First-principles data

The Lu_Sc defect in a sheet of ScOBr (1 out of 8) was studied in HSE06 (remark: doubtful), where its conduction band minimum below the vacuum level equals 3.20 eV.

the CsSnF2Br(0 1 0) surface [Cm] (thickness t = 7.1 Å) was studied in PBEsol, where its conduction band minimum below the vacuum level equals 2.53 eV.

Within PBEsol, the Ag3PTe4(1 0 0) surface [Pmn21] (thickness t = 8.7 Å) is found to have a conduction band minimum below the vacuum level of 3.77 eV.

A sheet of LaFI2 was studied in r2SCAN+rVV10, where its conduction band minimum below the vacuum level equals 3.70 eV.